Calculated properties

| compound | system | theory | remark | result |
|---|---|---|---|---|
| In-Ga-O in the amorphous phase (In:Ga at. ratio 1:1) | O atom (bonded to 1 In and 2 Ga; to 2 In and 2 Ga without the defect; 1.88 Å from the defect) at interstitial H (charge -1; as a hydroxyl; nearest metals In at 2.4 Å, In at 2.5 Å, Ga at 2.8 Å, In at 2.9 Å and In at 3.0 Å) | HSE06 on r2SCAN geometries | such values missed their lab check; a learned potential made the glass; it may ionize in a larger cell; metals trap two of the electrons, and in HSE06 such forms are almost never as stable as charge +1; includes a lasting rearrangement of the glass | quadrupole coupling C_Q of ¹⁷O -2.49 MHz |
| gas-phase reaction [LaI3]2 → 2 LaI3 | - | a collision-limit estimate on ωB97M-V//PBE0-D3(BJ) | not checked against measurements | log10 of an upper bound on the high-pressure rate constant in s⁻¹ (200 °C) -3.1; log10 of an upper bound on the high-pressure rate constant in s⁻¹ (300 °C) 0.9; log10 of an upper bound on the high-pressure rate constant in s⁻¹ (400 °C) 3.7 |
| threefold-coordinated Si with back bonds to one Ge, one O and one Si near the interface of HfO2/SiO2 on Si-strained Si0.5Ge0.5(001) | 0.7 Å into the Si0.5Ge0.5 from interface 1, the upper (001) face of Si0.5Ge0.5 against SiO2, total charge 0, reaction: Si• + H2O → Si-OH + H | LC-ωPBE | one path at one site in one model; the molecule starts bonded to another atom; the released atom ends up bonded, not free; not checked against measurements | energy of the initial state relative to the neutral dangling bond alone and H2O in the gas -1.50 eV |
| bare NiAl (110) substrate | surface Ni atom (bonded to 6 Al and 4 Ni, and to Mo of the adsorbate; 0.2 Å below the adsorbate-free surface's top heavy atom) beside intact adsorbed MoOCl4, coverage 1.08 per nm² | r2SCAN+rVV10 | may be in another magnetic state; at best metastable, as a reacted form is lower | shortest bond length Ni-Al 2.34 Å; longest bond length Ni-Al 2.61 Å; shortest bond length Ni-Ni 2.69 Å; longest bond length Ni-Ni 3.06 Å; bond length Ni-Mo (to the adsorbate) 2.61 Å |